Computed values

When a neutral Ni-on-Fe antisite (site 3 of 3) in Fe3PtNi4 (Pmmm, no. 47) (32-atom supercell) is calculated with PBEsol, the mean outward shift of the defect site's first shell of neighbours is -0.008 Å and the largest shift of a host atom is 0.023 Å.